According to r2SCAN+rVV10, a (111)-stacked superlattice of perovskite-structured CaTiO3 and CaZrO3 (alternating layers 1 and 1 cation planes thick, mechanically free) (remark: not checked against measurements) has a formation energy relative to 0.5 perovskite CaTiO3 + 0.5 perovskite CaZrO3 of 65.0 meV per formula unit.